We ran r²SCAN+SOC on GaPd$_2$Sr in R$\bar{3}$m and found that its ΔH$_f$ is -0.73 eV per atom.